1. MgNiCuZn [F-43m, cubic], at a pressure of 5 GPa: DFT-HSE06 lowest Γ-point phonon frequency excluding acoustic modes (imaginary reported as negative) 144.8 cm⁻¹
2. NiSiO3 [R-3], -2.25% uniaxial strain along [0001]: DFT-HSE06 magnetic moment per atom 0.4 Bohr magnetons per atom
3. TaAu4 [I4/m, tetragonal]: optB88-vdW volume 18 Å3/atom
4. BaAg2P4 [Fddd, orthorhombic]: DFT-HSE06 (remark: without LO-TO splitting) ω_max(Γ) 461 cm⁻¹
5. BaGa2 [I4_1/amd, tetragonal]: PET-MAD-S 1.6 (machine-learned potential) ΔHf -0.5 eV per atom
6. ZnGaAlSeTe3 [P1]: DFT-r2SCAN directional harmonic mean hole mass ⟨1/mh*⟩⁻¹ 0.322 mₑ
7. Mo2VRh [P4/mmm, tetragonal], at the lattice parameters of Ta2VRh: HSE12 electronic DOS in a window of about ±0.2 eV centered on the Fermi energy 0.745 states/eV per atom, average Fermi velocity 3.975 10⁵ m/s
8. ZrTa2Mo6 [P-31m, trigonal]: HSE12s+SOC electronic DOS in a window of about ±0.2 eV centered on the Fermi energy 0.532 states/eV per atom
9. Ba2LaBiO6 [R-3]: DFT-HSE06 calculated band gap 3.8 eV [experiment: Ba2LaBiO6 (monoclinic double perovskite, C2/m): optical gap = 1.77 eV (powder, diffuse reflectance)]
10. CsKSe [P4_2/mmc, tetragonal]: DFT-PBEsol (remark: without LO-TO splitting) ω_max(Γ) 118 cm⁻¹
11. CoSnCl5F [P1], at 1 GPa: DFT-PBEsol lowest Γ-point phonon frequency excluding acoustic modes (imaginary reported as negative) 81.18 cm⁻¹
12. Ti3Ge [Pm-3m, cubic]: AM05 volume 16 Å3/atom